* Al_Zn-H complex near the a-Al2O3/a-InGaZn4O7 interface, in the amorphous InGaZn4O7, 6.7 Å away from interface 1: HISS (remark: one site in one model; not checked against measurements) DFT reaction energy of passivation against H2 molecules, EF at mid-gap in amorphous InGaZn4O7 (negative values exothermic) -1.66 eV
* missing O atom with H added, near the boundary of amorphous Al2O3 on amorphous In3GaZn2O8, in the amorphous In3GaZn2O8, 0.6 Å away from interface 2: DFT-r2SCAN (remark: one site in one model; a lower structure may be missing; the passivant doesn't stay bonded at the defect; not checked against measurements) DFT reaction energy of passivation against H2 molecules, EF at mid-gap in amorphous In3GaZn2O8 (negative values exothermic) -1.18 eV